Computed values

## aminated m-HfO2(001) with 3.8 bridging NH2/nm² and 3.8 bridging OH/nm², surface Hf atom (bonded to 6 O, and to F of the adsorbate; 1.6 Å below the adsorbate-free surface's top heavy atom) beside reacted HF (split into F (on Hf) and H (on N)), surface concentration Γ = 0.95 nm⁻²
PBEsol ΔSCF on r²SCAN+rVV10 geometries results
remark: its lab check passed, but had no case like this; the surface is metastable, as it has a lower form; other products may be lower; less sure for a transition metal in a compound
ΔBE(Hf 4f7/2) vs. the substrate peak: 0.24 eV